We ran r2SCAN+rVV10 on a B atom (in BCl2; bonded to 2 Cl, and to 3 Co of the surface) of the adsorbed product of the step BCl3 → BCl2* + Cl* on clean Co(0001) (coverage 1.19 per nm²) (remark: the product may have lower forms) and found that its d_B-Cl is 1.83 angstrom, its closest B–Co contact distance to the surface is 2.07 angstrom, its maximum B–Co bond distance to the substrate is 2.09 angstrom and its vertical position with respect to the top non-H surface atom prior to adsorption is 1.6 angstrom.